Simulation summary

the reaction HCOOH* + F* → HCOO* + HF* on Ru(0001) / harmonic transition-state theory on optB88-vdW//rev-vdW-DF2 (remark: the same calculation in rev-vdW-DF2 missed its lab check on barriers) / log10 of the site-normalized backward rate constant in s⁻¹ at unit coverages, 300 °C: 9.8
the reaction Ti(N(CH3)2)2Cl2* + AlI3* → Ti(N(CH3)2)2Cl* + AlClI3* on Al-terminated γ-TiAl(110) / harmonic transition-state theory on optB88-vdW//rev-vdW-DF2 (remark: the same calculation in rev-vdW-DF2 missed its lab check on barriers; a bond is so stretched that an adsorbate may be little more than its pieces; only an estimate, as no saddle converged; a reactant or product has no intact minimum) / log10 of the site-normalized backward rate constant in s⁻¹ at unit coverages, 300 °C: 2.7
the reaction Si2H6* → 2 SiH3* on Mo(110) precovered with 4.5 N(CH3)2 per nm², 1.12 nm² cell / harmonic transition-state theory on rev-vdW-DF2 (remark: this method missed its lab check on clean surfaces' barriers; the layer rearranges into a higher form than its reference, and a lower one may exist; only an estimate, as no saddle converged) / log10 of the site-normalized backward rate constant in s⁻¹ at unit coverages, 300 °C: -20.1
the reaction AlH(CH3)2* + CuCl* → AlH(CH3)2Cl* + Cu* on Al-terminated θ-CuAl2(001) / harmonic transition-state theory on optB88-vdW//rev-vdW-DF2 (remark: the same calculation in rev-vdW-DF2 missed its lab check on barriers; an adsorbate has partly split; the surface itself rearranges; no saddle, as the path falls straight to the products) / log10 of the site-normalized backward rate constant in s⁻¹ at unit coverages, 300 °C: 7.7
Al(CH3)2F(ads) → Al(CH3)2(ads) + F(ads) on the W(110) surface / harmonic transition-state theory on rev-vdW-DF2 (remark: this method missed its lab check on barriers) / log10 of the site-normalized backward rate constant in s⁻¹ at unit coverages, 300 °C: 11.4 / log10 of the reactive sticking coefficient at 300 °C: 0.0
reaction H2O* + O* → 2 OH* on Si-terminated tetragonal MoSi2(112) / harmonic transition-state theory on RPBE//rev-vdW-DF2 / log10 of the site-normalized backward rate constant in s⁻¹ at unit coverages, 300 °C: -0.9
surface reaction SiFN(CH3)2_ads → N(CH3)2_ads + SiF_ads on C54 TiSi2(111), Si termination / harmonic transition-state theory on r2SCAN+rVV10//rev-vdW-DF2 (remark: the same calculation in rev-vdW-DF2 missed its lab check on barriers; a lower minimum than the products' lies just after the saddle) / log10 of the site-normalized backward rate constant in s⁻¹ at unit coverages, 300 °C: 9.6
the reaction Si2H6* + Cl* → SiH3SiH2* + HCl* on Si-terminated ZrSi2(021) (axes c < a < b) / harmonic transition-state theory on optB88-vdW//rev-vdW-DF2 (remark: the same calculation in rev-vdW-DF2 missed its lab check on barriers) / log10 of the site-normalized backward rate constant in s⁻¹ at unit coverages, 300 °C: 5.4
elementary step TiBr* + H* → Ti* + HBr* on Al3Ti(110) with Al termination / harmonic transition-state theory on optB88-vdW//rev-vdW-DF2 (remark: the same calculation in rev-vdW-DF2 missed its lab check on barriers; the saddle is mainly another motion than the bond's breaking) / log10 of the site-normalized backward rate constant in s⁻¹ at unit coverages, 300 °C: 11.2
Ta(CO)2* → Ta(CO)* + CO* on Si-terminated TaSi2(10-12) / harmonic transition-state theory on r2SCAN+rVV10//rev-vdW-DF2 (remark: the same calculation in rev-vdW-DF2 missed its lab check on barriers; the surface itself rearranges; the barrier may be too low, as DFT didn't follow the whole path) / log10 of the site-normalized backward rate constant in s⁻¹ at unit coverages, 300 °C: 6.2
reaction Al(C2H5)3Cl* + RuCl3* → Al(C2H5)2Cl* + Ru(C2H5)Cl3* on the Al-terminated RuAl(100) surface / harmonic transition-state theory on rev-vdW-DF2 (remark: this method missed its lab check on barriers; close to its periodic image, so may depend on the cell's size; the barrier may be far too high, as the path may not begin at the reactant's lowest pose; only an estimate, as no saddle converged) / log10 of the site-normalized backward rate constant in s⁻¹ at unit coverages, 300 °C: -3.9
splitting of surface-bound CH2NH2 into surface-bound CHNH2 and one hydrogen adatom on the (001) face of beta-Mo2N terminated by molybdenum and nitrogen / harmonic transition-state theory on r2SCAN+rVV10//rev-vdW-DF2 (remark: the same calculation in rev-vdW-DF2 missed its lab check on barriers) / log10 of the site-normalized backward rate constant in s⁻¹ at unit coverages, 300 °C: 6.7
the reaction Al(CH3)3* + RhCl(CO)2* → Al(CH3)3Cl* + Rh(CO)2* on Rh(111) / harmonic transition-state theory on r2SCAN+rVV10//rev-vdW-DF2 (remark: the same calculation in rev-vdW-DF2 missed its lab check on barriers; a pose with a barely broken bond is lower; only an estimate, as no saddle converged; the slab's lower magnetic state isn't used) / log10 of the site-normalized backward rate constant in s⁻¹ at unit coverages, 300 °C: 13.1
dissociation of adsorbed Si2H6 into 2 adsorbed SiH3 on the Ni/Si-terminated NiSi(111) surface / harmonic transition-state theory on RPBE//rev-vdW-DF2 / log10 of the site-normalized backward rate constant in s⁻¹ at unit coverages, 300 °C: -7.1 / log10 of the reactive sticking coefficient at 300 °C: -12.6
surface reaction CHCHCHCHC(a) → CHCHCH(a) + CHC(a) over Si-terminated PtSi(011) (axes b < a < c) / harmonic transition-state theory on rev-vdW-DF2 (remark: this method missed its lab check on barriers) / log10 of the site-normalized backward rate constant in s⁻¹ at unit coverages, 300 °C: 1.9
the reaction I2* → 2 I* on Al/Rh-terminated RhAl(110) / harmonic transition-state theory on RPBE//rev-vdW-DF2 (remark: no saddle, as the path falls straight to the products; a reactant or product has no intact minimum) / log10 of the site-normalized backward rate constant in s⁻¹ at unit coverages, 300 °C: 3.0
loss of one I atom from adsorbed Al(C2H5)2I to the Al/Sc-terminated Al3Sc(111) surface, leaving Al(C2H5)2* and I* / harmonic transition-state theory on rev-vdW-DF2 (remark: this method missed its lab check on barriers; no saddle, as the path falls straight to the products) / log10 of the site-normalized backward rate constant in s⁻¹ at unit coverages, 300 °C: 11.2 / log10 of the reactive sticking coefficient at 300 °C: 0.0
reaction Ir(acac)3* → Ir(CH3C(O)CC(CH3)O)(acac)2* + H* on Ir(111) precovered with 15.5 Si per nm², 1.61 nm² cell, acac: acetylacetonate / harmonic transition-state theory on RPBE//rev-vdW-DF2 (remark: an adsorbed state may be short-lived) / log10 of the site-normalized backward rate constant in s⁻¹ at unit coverages, 300 °C: 0.9